First-principles data

[r2SCAN] MgIrAl [P-62m]: 5d orbital population per Ir atom (occupied states) = 8.5, occupied Ir 5d band centre relative to E_F = -2.60 eV, 3p orbital population per Al atom (occupied states) = 2.3, occupied Al 3p band centre relative to E_F = -3.94 eV
[r2SCAN] Ca3In2Ga3 [Cmcm]: reflectance at 450 nm = 60 %, reflectance at 550 nm = 59 %, reflectance at 633 nm = 59 %, reflectance at 650 nm = 58 %
[r2SCAN shifted to the HSE06 gap] Gd2Hf2O7 [Fd-3m]: refractive index in the long-wavelength limit = 2.02, optical dielectric constant = 4.08, index of refraction n for 589 nm light = 2.05, Abbe number = 44, lowest photon energy with direct absorption coefficient α_dir ≥ 1 μm⁻¹ = 5.58 eV, calculated offset of the absorption onset above the band gap = 0.58 eV
[r2SCAN+rVV10] C17H17O5P [P21]: energy spacing of the two uppermost valence bands = 0.25 eV